Calculated properties

Task: estimate the DFT (r2SCAN) result for silver at the Σ5 (210)[001] symmetric tilt grain boundary in fcc iridium (substituting for Ir 1.9 Å from the boundary plane, one solute atom per 0.83 nm²) (remark: this method missed its lab check).
Answer: E_seg relative to a substitutional site in bulk Ir (negative if bound) -0.53 eV